{"compound": "AgIn5", "space_group": "Cmmm, No. 65", "system": "(100) biaxial strain, ε = +1.6%", "method": "vdW-DF-cx", "mean density of states in a window of roughly ±0.2 eV centred on EF [states/eV per atom]": 0.440}
{"compound": "Fe2ZnSi", "space_group": "P4/mmm, No. 123", "system": "+3% [001] uniaxial strain", "method": "PBEsol", "mean density of states in a window of roughly ±0.2 eV centred on EF [states/eV per atom]": 0.951, "⟨vF⟩ [10⁵ m/s]": 2.718, "spin polarization near the Fermi level [%]": -64.57, "largest local spin magnetic moment μ_spin [μB]": 0.726, "MCA energy (positive for easy-axis anisotropy) [meV per atom]": 0.032, "MAE per unit volume (positive for easy-axis anisotropy) [MJ/m³]": 0.466}
{"compound": "ordered Zr0.5Ti0.5SnSe", "space_group": "P4mm, No. 99", "method": "PBEsol", "mean density of states in a window of roughly ±0.2 eV centred on EF [states/eV per atom]": 0.410}
{"compound": "Zr3O", "space_group": "R-3c", "system": "+3% biaxial strain in the (11-20) plane, other dimensions held", "method": "HSE06", "mean density of states in a window of roughly ±0.2 eV centred on EF [states/eV per atom]": 0.278, "strain energy per atom [meV per atom]": 30.99, "mean in-plane stress σ∥ (positive = tensile) [GPa]": 8.626}
{"compound": "Ge2PbSe2Te2", "space_group": "C2/m, No. 12", "method": "r2SCAN+rVV10", "mean density of states in a window of roughly ±0.2 eV centred on EF [states/eV per atom]": 0.414}
{"compound": "ScP", "space_group": "P-6m2, No. 187", "method": "r2SCAN", "mean density of states in a window of roughly ±0.2 eV centred on EF [states/eV per atom]": 0.103}
{"compound": "TiNb2Cd", "space_group": "P4_2/mmc, No. 131", "method": "LDA", "mean density of states in a window of roughly ±0.2 eV centred on EF [states/eV per atom]": 1.398}
{"compound": "Cr3Sn", "space_group": "Pm-3n, No. 223", "method": "r2SCAN+SOC", "mean density of states in a window of roughly ±0.2 eV centred on EF [states/eV per atom]": 0.934}
{"compound": "NbAuIn", "space_group": "P6_3/mmc, No. 194", "system": "with the lattice vectors of NbAuAl", "method": "AM05", "mean density of states in a window of roughly ±0.2 eV centred on EF [states/eV per atom]": 0.700}
{"compound": "SrIr2Si2", "space_group": "I4/mmm", "system": "+1.5% uniaxial strain along [100]", "method": "vdW-DF-C09", "mean density of states in a window of roughly ±0.2 eV centred on EF [states/eV per atom]": 0.276, "strain energy per atom [meV per atom]": 2.688, "stress along the uniaxial loading direction (positive for tension) [GPa]": 3.320}
{"compound": "ordered Hf0.5Zr1.5MoSi2", "space_group": "Amm2, No. 38", "system": "(001) biaxial strain, ε = +1%", "method": "HSE06", "mean density of states in a window of roughly ±0.2 eV centred on EF [states/eV per atom]": 0.272, "strain energy per atom [meV per atom]": 3.687, "mean in-plane stress σ∥ (positive = tensile) [GPa]": 3.408}
{"compound": "Pu2Pt2Ga", "space_group": "P4/mbm, No. 127", "method": "HISS", "remark": "not the ground state", "mean density of states in a window of roughly ±0.2 eV centred on EF [states/eV per atom]": 0.492, "spin polarization near the Fermi level [%]": -4.46, "largest local spin magnetic moment μ_spin [μB]": 4.711}
{"compound": "PtMo2Se2Te4", "space_group": "P-6m2", "system": "+2% biaxial strain in the (0001) plane, other dimensions held", "method": "LDA", "mean density of states in a window of roughly ±0.2 eV centred on EF [states/eV per atom]": 0.372}
{"compound": "LaZn3Al", "space_group": "I4mm, No. 107", "method": "vdW-DF-C09", "mean density of states in a window of roughly ±0.2 eV centred on EF [states/eV per atom]": 0.444}
{"compound": "UFe2In", "space_group": "Fm-3m", "method": "r2SCAN", "remark": "doubtful", "mean density of states in a window of roughly ±0.2 eV centred on EF [states/eV per atom]": 1.981, "⟨vF⟩ [10⁵ m/s]": 1.693, "spin polarization near the Fermi level [%]": -61.10, "largest local spin magnetic moment μ_spin [μB]": 2.665}
{"compound": "HfZrAg", "space_group": "P4/mmm, No. 123", "method": "r2SCAN", "mean density of states in a window of roughly ±0.2 eV centred on EF [states/eV per atom]": 0.440, "isotropic shear modulus μ (Hill approximation) [GPa]": 49.39, "VRH Young's modulus [GPa]": 129.6, "ΔE relative to P4/nmm [meV per atom]": -0.48, "Poisson's ratio (Voigt–Reuss–Hill average)": 0.312, "polycrystalline longitudinal elastic wave velocity vl [km s⁻¹]": 4.242}
{"compound": "Ti2CoNiSi2", "space_group": "R3m", "system": "+3% biaxial strain in the (0001) plane, other dimensions held", "method": "HSE06", "remark": "doubtful: the average over energy may be far from the value at the Fermi level itself, and can even change the other way", "mean density of states in a window of roughly ±0.2 eV centred on EF [states/eV per atom]": 0.551}
{"compound": "MnWCo3", "space_group": "Cc", "system": "on the lattice of TaWCo3", "method": "PBEsol", "mean density of states in a window of roughly ±0.2 eV centred on EF [states/eV per atom]": 1.240, "spin polarization near the Fermi level [%]": 25.37, "largest local spin magnetic moment μ_spin [μB]": 2.829}
{"compound": "PbZn4S3Te2", "space_group": "I4/mmm", "system": "on the lattice of PbCd4S3Te2", "method": "PBEsol", "mean density of states in a window of roughly ±0.2 eV centred on EF [states/eV per atom]": 0.226}
{"compound": "W2As3", "space_group": "C2/m, No. 12", "method": "r2SCAN", "mean density of states in a window of roughly ±0.2 eV centred on EF [states/eV per atom]": 0.326}
{"compound": "Ti4Ru5Al", "space_group": "P4/mmm, No. 123", "system": "+2.4% strain along the [100] axis, no transverse cell relaxation", "method": "OFR2", "mean density of states in a window of roughly ±0.2 eV centred on EF [states/eV per atom]": 0.247}
{"compound": "Sc5IrGa2", "space_group": "I4/mmm", "method": "PBEsol", "mean density of states in a window of roughly ±0.2 eV centred on EF [states/eV per atom]": 0.929, "isotropic shear modulus μ (Hill approximation) [GPa]": 30.94, "VRH Young's modulus [GPa]": 83.75, "elastic constant C11 [GPa]": 153.4, "elastic constant C12 [GPa]": 52.57, "elastic constant C13 [GPa]": 84.13}
{"compound": "CrSn3", "space_group": "I4/mmm", "method": "optB88-vdW", "mean density of states in a window of roughly ±0.2 eV centred on EF [states/eV per atom]": 0.522, "spin polarization near the Fermi level [%]": 12.23}
{"compound": "NbVI6", "space_group": "P-31m, No. 162", "system": "+1.5% [11-20] uniaxial strain", "method": "LDA", "mean density of states in a window of roughly ±0.2 eV centred on EF [states/eV per atom]": 0.812, "spin polarization near the Fermi level [%]": 71.63, "largest local spin magnetic moment μ_spin [μB]": 2.031}